First-principles data

| crystal | system | method | remark | computed mean energy of the minority-spin Ga s level in the gap (above the valence band edge) [eV] | computed bottom of the minority-spin Ga s level in the gap (above the valence band edge) [eV] | computed top of the minority-spin Ga s level in the gap (above the valence band edge) [eV] | filling of the minority-spin Ga s level in the gap [%] | share on Ga of the minority-spin Ga s level in the gap [%] |
|---|---|---|---|---|---|---|---|---|
| F-43m ZnTe with [Ga_Zn] = 1.1×10²¹ cm⁻³ (6.25% of Zn sites) | neutral dopant repeated periodically, cell clamped at the dopant-free r2SCAN+rVV10 lattice, SO coupling ignored | TASK on r2SCAN geometries | not checked against measurements | 2.47 | 2.21 | 2.56 | 0.0 | 34 |